At the LC-ωPBE-D3(BJ)/SMD//B3LYP-D4 level, acid-promoted Sn-O bond hydrolysis of SnF3-OSi(OH)3 by H3O⁺ in aqueous solution (cluster model of Sn silicate) (3 additional explicit water molecules, 1 M etchant, hydrolysis) (remark: this method missed its lab check; includes the metal's uptake of water; the metal may hold too few waters; forms with a further bridge, which can be much lower, were left out) shows a Gibbs energy of the reactant complex relative to the separated reactants (25 °C) of -79.8 kJ/mol, a Gibbs energy of the transition state relative to the separated reactants (Sn-O breaks, 25 °C) of -24.1 kJ/mol and a Gibbs energy of the product complex relative to the separated reactants (25 °C) of -73.5 kJ/mol.